HSE06 ΔSCF run on SiO2/Si(001) interface, Si atom (bonded to 1 O at 1.69 Å and 3 Si at 2.35 to 2.36 Å; 1.7 Å from the defect's centre; 0.7 Å into the Si from the interface) at a regular Si-Si bond with added F (charge -1; 0.3 Å into the amorphous SiO2 from the interface) in a stack (remark: atoms' shifts narrowly missed their lab check; one small model of the interface; the passivant doesn't stay bonded at the defect; the frozen core made Si's shifts 12% too large in test molecules) finished: silicon 2p core-electron binding energy relative to its average inside the Si with the defect absent = 0.58 eV
HSE06 ΔSCF run on SiO2 on Si0.75Ge0.25(110) biaxially strained to the Si lattice constant, Si atom (bonded to 1 B at 2.07 Å, 2 Si at 2.35 to 2.36 Å and 1 Ge at 2.45 Å; bonded to the added B; 0.8 Å into the Si0.75Ge0.25 from the interface) at a Si dangling bond (backed by two O and one Si) with B in place of the Si (charge 0; 1.1 Å into the amorphous SiO2 from the interface) in a stack (remark: atoms' shifts narrowly missed their lab check; one small model of the interface; the frozen core made Si's shifts 12% too large in test molecules) finished: XPS binding-energy shift of Si 2p from the same atom's defect-free value = 0.07 eV
r2SCAN ΔSCF on HSE06 geometries run on SiO2 on 4H-SiC(11-20), added Si atom (bonded to 3 C at 1.88 to 1.95 Å and 1 Si at 2.58 Å; 2.6 Å into the 4H-SiC from the interface) at Si on C's site (charge +2; 2.6 Å into the 4H-SiC from the interface) in a stack (remark: atoms' shifts narrowly missed their lab check; one small model of the interface; includes a wider rearrangement of the stack; atoms move off their sites; the frozen core made Si's shifts 12% too large in test molecules; not converged with the cell's size) finished: Si 2p binding energy shift with respect to the average in the interior of defect-free 4H-SiC = 0.44 eV